Calculated properties

ZrO₂:(Mg,W) in the polar Pca2₁ phase, on 6.25% and 6.25% of cation sites respectively (stress-free, one quasi-random Zr28Mg2W2O64 cell) was studied in r²SCAN+rVV10, where its ⟨Z*⟩ of Mg equals 2.38 e, its ⟨Z*⟩ of Zr equals 5.38 e, its ⟨Z*⟩ of W equals 6.69 e and its ⟨Z*⟩ of O equals -2.64 e.